DFT results

Crystal; Space group; Method; Remark; Highest-frequency Γ mode without LO–TO splitting [cm^-1]
Ba3MgGe2; Ibam; DFT-PBEsol; without LO-TO splitting; 211
MgGa2Te4; I-42m; DFT-PBEsol; without LO-TO splitting; 259
Sr2RhZn; R3m; MACE-MPA-0 (machine-learned potential); without LO-TO splitting; 200
SrCa2N2; P-3m1; DFT-PBEsol; without LO-TO splitting; 396
Zr2Ni2Sb; P4/mbm; DFT-PBEsol; without LO-TO splitting; 268
ordered Ta0.25Nb0.75Ru; P4/mmm; DFT-PBEsol; without LO-TO splitting; 218
Pb4Cd2Se5Te; P-3m1; DFT-PBEsol; without LO-TO splitting; 152
LaGaAl3; I4mm; PET-OMAD-S (machine-learned potential); without LO-TO splitting; 350
Rh5Zn; P4/mmm; SevenNet-0 (machine-learned potential); without LO-TO splitting; 198
CaPdAlSi2; I-4m2; MACE-MPA-0 (machine-learned potential); without LO-TO splitting; 400
Zr3AuC; Cmcm; DFT-PBEsol; without LO-TO splitting; 558
Fe3Ni8; C2/m; SevenNet-0 (machine-learned potential); without LO-TO splitting; 280